ionizing collision of an electron with a free SF2Cl molecule producing SFCl + F⁺ + 2e by B2GP-PLYP-D3(BJ)//ωB97X-D3(BJ) (remark: not checked against measurements) => thermochemical onset at 0 K 19.45 eV
gas-phase dissociative electron attachment e⁻ + InEt(hmds) → In(hmds)⁻ + C2H5, hmds: bis(trimethylsilyl)amido by r2SCAN-D4//ωB97X-D3(BJ) (remark: not checked against measurements) => thermochemical onset at 0 K 0.02 eV
gas-phase dissociative ionization e⁻ + Me2C=CH2 → CH3CCH2 + CH3⁺ + 2 e⁻, parent molecule: isobutene by r2SCAN-D4//ωB97X-D3(BJ) => thermochemical onset at 0 K 13.97 eV
gas-phase ion-pair formation e⁻ + GeMe3(OtBu) → GeMe3⁺ + OtBu⁻ + e⁻ by PBE0-D3(BJ)//ωB97X-D3(BJ) (remark: not checked against measurements) => thermochemical onset at 0 K 8.42 eV
dipolar dissociation (DD) channel e⁻ + CFClBr2 → F⁻ + [CClBr2]⁺ + e⁻ (gas phase) by r2SCAN-D4//ωB97X-D3(BJ) (remark: not checked against measurements) => thermochemical onset at 0 K 8.91 eV
the gas-phase dissociative electron attachment e⁻ + InMe2(AsH3) → InMe(AsH3) + CH3⁻ by ωB97M-V//ωB97X-D3(BJ) (remark: not checked against measurements) => thermochemical onset at 0 K 1.11 eV
dissociative (e,2e) ionization of gas-phase MnH(CO)2 to CO⁺ and neutral MnH(CO) by ωB97M-V//ωB97X-D3(BJ) (remark: not checked against measurements; a ground state's spin is unsure) => thermochemical onset at 0 K 14.83 eV
the gas-phase dissociative ionization e⁻ + SiH3F → SiH3⁺ + F + 2 e⁻ by ωB97M-V//ωB97X-D3(BJ) (remark: not checked against measurements) => thermochemical onset at 0 K 14.42 eV
gas-phase dissociative electron attachment e⁻ + EtCHO → C2H5 + HCO⁻, parent molecule: propanal by ωB97M-V//ωB97X-D3(BJ) (remark: not checked against measurements) => thermochemical onset at 0 K 3.19 eV
electron-impact dissociative attachment of CH3CF3 gas forming CF3CH2 and H⁻, parent molecule: 1,1,1-trifluoroethane by PBE0-D3(BJ)//ωB97X-D3(BJ) (remark: not checked against measurements) => thermochemical onset at 0 K 3.76 eV
gas-phase dissociative ionization e⁻ + SiMeF2 → SiF2 + CH3⁺ + 2 e⁻ by CCSD(T)//ωB97X-D3(BJ) (remark: not checked against measurements) => thermochemical onset at 0 K 11.56 eV
dissociative (e,2e) ionization of gas-phase WCl3(OH) to OH⁺ and neutral WCl3 by ωB97M-V//ωB97X-D3(BJ) (remark: not checked against measurements) => thermochemical onset at 0 K 17.14 eV
the gas-phase dissociative electron attachment e⁻ + Ta(OEt)4 → Ta(OEt)3 + OEt⁻ by PBE0-D3(BJ)//ωB97X-D3(BJ) (remark: not checked against measurements) => thermochemical onset at 0 K 2.29 eV
the gas-phase ion-pair formation e⁻ + RuCpH(CO) → RuCp(CO)⁺ + H⁻ + e⁻ by B2GP-PLYP-D3(BJ)//ωB97X-D3(BJ) (remark: not checked against measurements) => thermochemical onset at 0 K 8.88 eV
gas-phase DEA channel C2H5F + e⁻ → CH2F + CH3⁻, parent molecule: fluoroethane by ωB97M-V//ωB97X-D3(BJ) (remark: not checked against measurements) => thermochemical onset at 0 K 3.89 eV
gas-phase dissociative electron attachment e⁻ + LuMe2 → LuMe + CH3⁻ by B2GP-PLYP-D3(BJ)//ωB97X-D3(BJ) (remark: not checked against measurements) => thermochemical onset at 0 K 2.05 eV